Simulation summary

## rhombohedral SnSb$_2$Te$_4$(10$\bar{1}$4) surface [R$\bar{3}$m, no. 166], terminated by half a layer of Sn over Te, from the bulk band edges
r²SCAN+rVV10 results
IP: 4.5 eV

## LiRhF6 [R-3], (0001) surface, ending in half a plane of Li over 3 F, from the bulk band edges
DFT (r2SCAN) results
IP: 9.1 eV

## monoclinic KHoP$_4$O$_{12}$(110) surface [C2/c, no. 15], terminated by O over Ho, from the bulk band edges
hybrid DFT (HSE06) results
remark: 4f levels left out
IP: 8.2 eV

## AgCuCdGeSe4 [I-4], (001) surface, ending in half a plane of AgCu over 2 Se, from the bulk band edges
hybrid DFT (HSE06) results
IP: 5.2 eV

## Zr3SnO8 [I-42m], (001) surface, ending in 2 O over ZrSn, from the bulk band edges
hybrid DFT (HSE06) results
IP: 8.5 eV

## K3SmAs2S8 [C2/c], (010) surface, ending in K2S2 (out of K3S2) over 2 As, from the bulk band edges
hybrid DFT (HSE06) results
remark: 4f levels left out
IP: 5.2 eV

## orthorhombic chromium nitride(011) surface [Immm, no. 71], terminated by half a layer of Cr over N, from the bulk band edges
DFT (r2SCAN) results
IP: 4.2 eV

## monoclinic Ag$_2$Cr$_2$GeS$_6$(010) surface [C2/m, no. 12], terminated by GeS$_2$ over AgCr, from the bulk band edges
DFT (r2SCAN) results
IP: 6.6 eV

## monoclinic CaCoN$_3$ (calcium cobalt nitride) [C2/m, no. 12], (010) surface, terminated by CaCoN$_3$ over CaCoN$_3$, from the bulk band edges
DFT (r2SCAN) results
IP: 3.0 eV

## tetragonal Ga$_4$GeSb$_2$Te(001) surface [I$\bar{4}$2m, no. 121], terminated by half a layer of Sb over 2 Ga, from the bulk band edges
r²SCAN+rVV10 results
IP: 4.8 eV

## trigonal barium zincate(10$\bar{1}$0) surface [P3$_1$21, no. 152], terminated by O over BaZn, from the bulk band edges
hybrid DFT (HSE06) results
IP: 5.2 eV

## orthorhombic indium tungstate(010) surface, terminated by 4 O over W and 2 W, from the bulk band edges
DFT (r2SCAN) results
IP: 10.3 eV

## cadmium metagermanate ilmenite(10$\bar{1}$1) surface [R$\bar{3}$, no. 148], terminated by O over Ge, from the bulk band edges
DFT (r2SCAN) results
IP: 8.1 eV

## orthorhombic SrMgGe (strontium magnesium germanide) [Pnma, no. 62], (100) surface, terminated by Sr over Mg, from the bulk band edges
hybrid DFT (HSE06) results
IP: 1.9 eV

## triclinic Mn$_3$Sb$_4$(N$_2$H$_4$)$_2$(OH)$_2$S$_8$(001) surface [P$\bar{1}$, no. 2], terminated by Sb over S, S, Sb and S, from the bulk band edges
hybrid DFT (HSE06) results
IP: 6.1 eV

## Ag2CuP4O12 [C2/c], (001) surface, ending in O over O and P, from the bulk band edges
hybrid DFT (HSE06) results
IP: 8.8 eV